a (110)-oriented ordered Hf0.5Ti1.5Pd surface [P4mm] (t_film = 4.4 Å) was studied in hybrid DFT (HSE06) (remark: doubtful: it includes the strain energy of another functional's geometry), where its γ_surf equals 2.0 J/m^2. Within DFT (LDA), a (100)-oriented surface of rubidium magnesium silver telluride RbMgAgTe2 [I-4m2] (t_film = 9.0 Å) (remark: doubtful: it includes the strain energy of another functional's geometry) is found to have a γ_surf of 0.4 J/m^2. Within DFT (LDA), a (10-10)-oriented surface of calcium zinc germanide CaZnGe [P-62m] (t_film = 11.9 Å) (remark: doubtful: it includes the strain energy of another functional's geometry) is found to have a γ_surf of 1.2 J/m^2. A (11-20)-oriented surface of scandium indium selenide Sc2InSe [P63/mmc] (t_film = 5.4 Å) was studied in DFT (r2SCAN), where its γ_surf equals 1.0 J/m^2. A (100)-oriented surface of hafnium nickel arsenide HfNi7As2 [I4/mmm] (t_film = 7.4 Å) was studied in hybrid DFT (HSE06) (remark: doubtful: it includes the strain energy of another functional's geometry), where its γ_surf equals 1.7 J/m^2. A (010)-oriented surface of cesium strontium zinc sulfide Cs2SrZn2S4 [C2/m] (t_film = 8.1 Å) was studied in hybrid DFT (HSE06) (remark: doubtful: it includes the strain energy of another functional's geometry), where its γ_surf equals 0.5 J/m^2. Within r²SCAN+D3(BJ), a (110)-oriented surface of Mg-La-Y compound MgLa2Y [P4mm] (t_film = 10.4 Å) is found to have a γ_surf of 1.0 J/m^2. Within r²SCAN+SOC, a (110)-oriented surface of La-Y-Au-Zn compound LaYAuZn [P4mm] (t_film = 5.1 Å) is found to have a γ_surf of 1.0 J/m^2. The (10-10) surface of ZrNbMn4 [P-3m1] (4.2 Å film) was studied in DFT-PBEsol, where its γ_surf equals 2.9 J/m^2. Within SevenNet-l3i5 (machine-learned potential), a (100)-oriented surface of CuO (copper monoxide) [I4/m] (t_film = 10.3 Å) is found to have a γ_surf of 0.4 J/m^2. The (110) surface of RhCoZnSn [F-43m] (6.4 Å film) was studied in SevenNet-0 (machine-learned potential), where its γ_surf equals 1.2 J/m^2. The (100) surface of MgZr3 [Pmmn] (10.3 Å film) was studied in MS-B86bl, where its γ_surf equals 1.5 J/m^2. Within DFT (r2SCAN), a (100)-oriented ordered Mg0.6Zn0.4 surface [Immm] (t_film = 8.8 Å) is found to have a γ_surf of 0.9 J/m^2. A (010)-oriented surface of potassium nickel sulfide K2Ni3S4 [Fddd] (t_film = 5.0 Å) was studied in DFT (r2SCAN), where its γ_surf equals 0.8 J/m^2. The (11-20) surface of Ta3TiC4 [R-3m] (6.2 Å film) was studied in DFT-PBEsol, where its γ_surf equals 3.8 J/m^2. A (110)-oriented surface of Mn-Au compound Mn3Au4 [I4/mmm] (t_film = 4.7 Å) was studied in DFT-PBEsol (remark: not the ground state), where its γ_surf equals 1.2 J/m^2. The (11-20) surface of KIrF6 [R-3m] (7.6 Å film) was studied in r²SCAN+rVV10, where its γ_surf equals 0.2 J/m^2. Within r²SCAN+rVV10, the (010) surface of La2MnNiO6 [P21/c] (10.8 Å film) is found to have a γ_surf of 1.7 J/m^2. Within EAM (force field), a (110)-oriented surface of Ti-Pd-Ni-Al compound TiPdNiAl [F-43m] (t_film = 12.8 Å) is found to have a γ_surf of 1.3 J/m^2. A (010)-oriented surface of iridium indium bismuth oxide IrIn2BiO8 [Cmmm] (t_film = 6.9 Å) was studied in r²SCAN+rVV10 (remark: not the ground state; doubtful: it includes the strain energy of another functional's geometry), where its γ_surf equals 0.7 J/m^2. A (10-10)-oriented surface of lithium ytterbium copper phosphide LiYbCu2P2 [P-3m1] (t_film = 6.8 Å) was studied in SevenNet-0 (machine-learned potential), where its γ_surf equals 1.3 J/m^2. Within GAM, a (110)-oriented surface of vanadium nickel germanide VNiGe [Pnma] (t_film = 9.3 Å) (remark: doubtful: it includes the strain energy of another functional's geometry) is found to have a γ_surf of 2.3 J/m^2. Within DFT (r2SCAN), a (100)-oriented surface of palladium aluminum antimonide Pd8Al2Sb [C2/m] (t_film = 6.6 Å) is found to have a γ_surf of 1.7 J/m^2. Within DFT (r2SCAN), a (010)-oriented ordered Hf0.25Zr0.5Ti0.25N surface [C2/m] (t_film = 7.9 Å) is found to have a γ_surf of 2.8 J/m^2.